GeSb2S4 (space group R3m), lead at the antimony position (site 1 of 2), site fraction 1/8 by LDA → computed widest gap near the Fermi level 0.219 eV, computed gap between filled and empty levels 0.000 eV
Mg2Zn2SiGeS8 (space group C2/m), antimony at the germanium position, site fraction 1/4 by r2SCAN+D3(BJ)-ATM (remark: doubtful: the moment doesn't fit the electron count, so bands are partly filled on this k-mesh) → computed widest gap near the Fermi level 0.270 eV, computed gap between filled and empty levels 0.000 eV
Na2TiMoO6 (space group R3) by optB86b-vdW → computed widest gap near the Fermi level 2.007 eV, computed gap between filled and empty levels 2.007 eV
hexagonal Na3Sb (space group P63/mmc) by LDA → computed widest gap near the Fermi level 0.344 eV, computed gap between filled and empty levels 0.344 eV; vs experiment: band gap 1.1 eV (α)
Ga4TeSe3 (space group P3m1) by PBE0@PBE → computed widest gap near the Fermi level 1.791 eV, computed gap between filled and empty levels 1.791 eV
Li4NF (space group I41/a), neutral vacancy on the fluorine sublattice, cell size N_atoms = 24 by HSE06 (remark: doubtful) → computed widest gap near the Fermi level 0.807 eV
Bi3SbSeTe5 (space group P1), Pb substituting for Sb, 1 in 4 by r2SCAN+rVV10 → computed widest gap near the Fermi level 0.497 eV, computed gap between filled and empty levels 0.000 eV
θ-Al2O3 (space group C2/m), zirconium at the aluminum position (4-fold site), site fraction 1/12 by HSE06@PBE → computed widest gap near the Fermi level 4.423 eV, computed gap between filled and empty levels 1.439 eV, net spin moment of the cell 1 μB, largest spin moment on one atom 0.504 μB; vs experiment: undoped Al2O3 (θ, C2/m): band gap 7.4 eV